Task: estimate the transition-state theory on RPBE//r²SCAN+rVV10 result for the etch step (*N)3Si(NH2) + HF(g) → (*N)2SiF(NH2) + *NH (HF breaking the Si-N back bond) on amorphous Si3N4 with 4.3 NH2 and 4.3 NH per nm² (at the Si that starts bonded to N at 1.73, N at 1.73, N at 1.79 and N at 1.79 Å, whose 1.79 Å bond breaks, 1.16 nm² cell) (remark: r2SCAN+rVV10 missed its lab check on barriers; a higher saddle may lie on the way; its edge-sharing tetrahedra may be unusually reactive; one patch of a glass that a learned potential made; one site of one small amorphous model; the surface is metastable, as it has a lower form).
Answer: log₁₀[k(25 °C)/s⁻¹] for reaction from the adsorbed complex -6.2, log₁₀[k(250 °C)/s⁻¹] for reaction from the adsorbed complex 1.6 and log₁₀[k(600 °C)/s⁻¹] for reaction from the adsorbed complex 5.7

Task: estimate the RPBE//r²SCAN+rVV10 result for the removal of one surface atom as Rh(g) on initially unpassivated rhodium (111) surface with oxygen adsorbed to an areal density of 5.4 atoms/nm² (in-plane supercell area: 0.75 nm2) (remark: not checked against measurements; an upper bound; r2SCAN+rVV10's magnetism here may be an artefact).
Answer: lowest removal energy found among the sites, with any ligands supplied by the surface 5.83 eV

Q: What does RPBE give for cubic Nb [Im-3m] ([111] tensile deformation with full transverse and shear relaxation)?
A: The true tensile stress at 15% strain is 12.4 GPa, the true tensile stress at 17.5% strain is 15.1 GPa, the true tensile stress at 20% strain is 17.6 GPa, the true tensile stress at 22.5% strain is 19.9 GPa, the true tensile stress at 25% strain is 21.8 GPa and the true tensile stress at 27.5% strain is 23.3 GPa.

Task: estimate the HSE06 on r²SCAN geometries result for a Zn atom (bonded to 4 O; 3.36 Å from the defect) at an O vacancy holding one H (charge -1; as H on metal; the missing O was bonded to 4 Zn; nearest metals Zn at 1.7 Å, Zn at 1.8 Å, Zn at 1.9 Å, Zn at 2.1 Å and Zn at 3.2 Å) in amorphous oxide of In and Zn in the atomic ratio 1:5 (remark: such values missed their lab check; a learned potential made the glass; it may ionize in a larger cell; metals trap two of the electrons, and in HSE06 such forms are almost never as stable as charge +1).
Answer: ⁶⁷Zn NQCC (C_Q) 27.4 MHz